First-principles data

crystal  symmetry  method  remark  result
mercury tin selenide HgSnSe  Cmme  r2SCAN+rVV10  -  average volume per atom 26.6 A^3/atom
Ta5W4Au intermetallic  P4/mmm  r²SCAN  -  absorption cross section per particle volume (C_abs/V) for a small sphere immersed in water, 400 to 700 nm 13 μm²/μm³; absorption cross section per particle volume (C_abs/V) for a small sphere immersed in water, 700 to 1350 nm 4.2 μm²/μm³
Ca2TiTaO6  C2/m  r2SCAN+U  -  incompressibility 175 GPa
NpCl6  R-3  r2SCAN+rVV10  -  magnitude of the spin contribution to the neptunium magnetic moment in the presence of SOC 1.23 μ_B
lithium calcium yttrium bromide LiCaYBr6  P-31c  r2SCAN+rVV10  -  calculated lowest direct bandgap 4.57 eV
Tl2AgCdBr5  Cmc21  r2SCAN+rVV10  -  average volume per atom 29.8 A^3/atom
Ca(BC4N4)2·3H2O  P-1  r2SCAN+rVV10  -  CBM effective mass 14.00 m_0
KMnCmWO6  P21  r2SCAN+U  -  ⟨V_Bader⟩(K) 16.4 Å³; ⟨V_Bader⟩(Mn) 9.9 Å³; mean atomic basin volume of curium from Bader analysis 16.4 Å³; ⟨V_Bader⟩(W) 8.6 Å³; ⟨V_Bader⟩(O) 12.9 Å³
RaPoI  Immm  HSE  -  calculated E_gap 0.95 eV
scandium magnesium silicide Sc2MgSi2  P4/mbm  r²SCAN  -  G-modulus 71.2 GPa; Young modulus 169 GPa; Poisson coefficient 0.19; D_calc 3.04 g/cm^3; B 90.5 GPa; universal anisotropy index A^U 0.36
HgNiO2  R-3m  r2SCAN+U  -  electric field gradient (EFG) Vzz at nickel nuclei 0.83 ×10²¹ V/m²; EFG asymmetry parameter η at the Ni site 0.03; Ni NQCC (absolute value) 3.26 MHz; Ni NQR frequency ν_NQR (highest line) 1.63 MHz; electric field gradient (EFG) Vzz at oxygen nuclei 12.2 ×10²¹ V/m²; EFG asymmetry parameter η at the O site 0.02
GaGe2Si  I-42d  r²SCAN  -  average Bader charge of Ga 0.32 e; average Bader charge of Ge -0.30 e; average Bader charge of Si 0.29 e
cesium europium vanadium oxide Cs2EuV4O12  P4/mmm  HSE  -  calculated lowest direct bandgap 0.53 eV
PtCu9Au2 intermetallic  P4/mmm  r²SCAN  -  dNN(Cu–Cu) 2.60 angstrom; distance between the nearest platinum and copper atoms 2.60 angstrom; distance between the nearest copper and gold atoms 2.63 angstrom
Mg3Ir3CuGa2 intermetallic  P-62m  r²SCAN  -  spectral extent of optical hyperbolicity 0.00 eV; average interband contribution to Im(ε) in the 800–2500 nm range 28
holmium platinum silicide HoPt2Si  Pnma  r²SCAN  -  average interband contribution to Im(ε) in the 800–2500 nm range 24
AgHgS2O8  C2/m  HSE  -  magnitude of the largest Ag magnetic moment within atomic spheres 0.55 μ_B
AuSr6As2N  P21/c  r2SCAN+rVV10  -  formation energy per atom -0.97 eV/atom
anti-ThCr2Si2-type Er2BiO2  I4/mmm  r²SCAN  -  electric field gradient (EFG) Vzz at bismuth nuclei -81.8 ×10²¹ V/m²; EFG asymmetry parameter η at the Bi site 0.00; Bi NQCC (absolute value) 835 MHz; Bi NQR frequency ν_NQR (highest line) 139 MHz; electric field gradient (EFG) Vzz at oxygen nuclei 1.07 ×10²¹ V/m²; EFG asymmetry parameter η at the O site 0.00
Sc3Ni2Ir intermetallic  P4/mmm  r²SCAN  -  spectral extent of optical hyperbolicity 0.00 eV; average interband contribution to Im(ε) in the 800–2500 nm range 29
Ti2CrRh  P4/mmm  r²SCAN  -  logarithmic volume derivative of the magnetic moment 3.30; B 168 GPa
barium cobalt arsenide BaCo10As6  Pnma  r²SCAN  -  N(EF) 0.46 per eV per atom
cesium holmium yttrium selenide Cs4HoY3Se8  R-3m  r2SCAN+rVV10  -  conduction-band effective mass parallel to the ab plane 0.45 m_0; electron mass parallel to the c-axis 0.57 m_0
lithium mercury plutonium oxide LiHgPu2O8  Cmmm  r²SCAN  -  magnetic moment at the Pu site 1.44 μ_B
La2Ge2Se  R-3m  r2SCAN+rVV10  -  L* value 75; CIELAB a* 7; colour coordinate b* 15; CIELAB chroma C* 16
Sc5Mg2Ir2Au intermetallic  P4/mbm  r²SCAN  -  ρ × λ (worst axis) 26.6 ×10⁻¹⁶ Ω m²
Ir3InAl2 intermetallic  P4/mmm  r²SCAN  metallic, and in good metals electrons carry most of the heat  electron thermal conductivity ke at room temperature (WF law) 140 W m⁻¹ K⁻¹; bulk modulus divided by modulus of rigidity 2.18; vl 5.07 km s⁻¹; sound velocity vT (shear mode) 2.70 km s⁻¹; mean sound velocity vm 3.02 km s⁻¹; Debye temperature TD 368 K; minimum phonon thermal conductivity 0.98 W m⁻¹ K⁻¹
Y6O5F8  C222  r²SCAN  -  energy above the convex hull 77 meV atom⁻¹; atomisation energy per atom 6.62 eV/atom; D_calc 4.94 g/cm^3
Dion–Jacobson layered perovskite Nb2LaRbO7  P4/mmm  r²SCAN  -  distance between the nearest niobium and oxygen atoms 1.77 angstrom; distance between the nearest lanthanum and oxygen atoms 2.69 angstrom; distance between the nearest rubidium and oxygen atoms 3.14 angstrom
potassium cobalt bromide K3Co2Br8  R-3m  r2SCAN+U+rVV10  -  K 3p electron count per atom (filled states) 6.0; band center ε_3p − EF of occupied K states -12.45 eV; Co 3d electron count per atom (filled states) 7.3; band center ε_3d − EF of occupied Co states -3.21 eV; Br 4p electron count per atom (filled states) 5.6; band center ε_4p − EF of occupied Br states -1.54 eV
lithium tungsten oxide LiWO3  C2/m  r2SCAN+U  -  ⟨V_Bader⟩(Li) 3.1 Å³; ⟨V_Bader⟩(W) 9.5 Å³; ⟨V_Bader⟩(O) 14.7 Å³
Ba2MgAs2  Cmc21  r2SCAN+rVV10 shifted to the HSE06 gap  -  refractive index for 589 nm light polarised parallel to the a-axis 3.49; n (E ∥ b, λ = 589 nm) 3.41; real part of the refractive index for E ∥ c at 589 nm 3.56